DFT results

Compound	Case	Theory	Remark	Result
amorphous InGaZnO4 quenched at 270 K/ps	In atom (bonded to 5 O; 3.19 Å from the defect) at interstitial H (charge -1; as a hydroxyl; nearest metals Zn at 2.5 Å, In at 2.5 Å, In at 2.7 Å, Zn at 2.7 Å and Zn at 2.8 Å)	HSE06 on r²SCAN geometries	such values missed their lab check, which had only other elements; a learned potential made the glass; the structure isn't a minimum in HSE06; it may ionize in a larger cell; metals trap two of the electrons, and in HSE06 such forms are almost never as stable as charge +1; includes a lasting rearrangement of the glass	quadrupole coupling C_Q of ¹¹⁵In 307 MHz
amorphous SiO2 surface model (OH coverage = 4.1 nm⁻²)	band of the rock of CH3 bonded to Si (mixed with the antisymmetric Si-C stretch of CH3 bonded to Si; the 3rd highest in wavenumber of 3 such; one mode per cell) at the reacting site after the step O-H* + SiMe3(NMe2) → O-SiMe2(NMe2)* + CH4, cell covering 1.5 square nanometres	PBEsol	such values missed their lab check in r2SCAN+rVV10; one small patch, and a learned potential made the glass; the product may have lower forms	harmonic wavenumber 670 cm-1
Ru(C6H6)(CHD)-based thermal ALD of Ru on a Ru(0001) substrate with O2 as the counter-reactant	doses: 10 Pa for 2 s then 100 Pa for 10 s, with 5 s purges, chd: 1,3-cyclohexadiene	a mean-field microkinetic model on r²SCAN+rVV10//rev-vdW-DF2 (worse than guessing on published processes)	this model missed its lab check; depends on steps whose barriers are unknown; the model has no sink for the precursor's carbon, so any that stays limits growth; no growth of Ru, with solid RuO2 favoured; that may be false, as this functional puts deposition too far uphill	net Ru growth per cycle (100 °C) 0.00 atoms/nm²; net Ru growth per cycle (200 °C) 0.00 atoms/nm²
fluorinated monoclinic HfO2(-111) surface at a F coverage of 18.3 nm⁻²	reaction Hf* + 4 F* + PMe3(g) → Hf vacancy + HfF4(PMe3)(g) at a top Hf atom (originally bonded to already come out onto the surface, 6.3 Å from its site, and has 6 F), rebuilt surface, 1.31 nm² simulation cell	r²SCAN+rVV10	not checked against measurements; the surface has many rebuilt forms, and lower ones may exist; the surface is metastable, as it has a lower form	overall reaction energy per atom removed 1.86 eV